Computed values

DD-RSH-CAM predicts that Hf_Zn in ordered Mg0.5Zn0.5Se (P-4m2, no. 115) (chemically ordered alloy) has a r_min(Hf–Se), charge state q = -1 of 2.59 Å and a Hf displacement from the ideal lattice site, charge state -1 of 0.48 Å.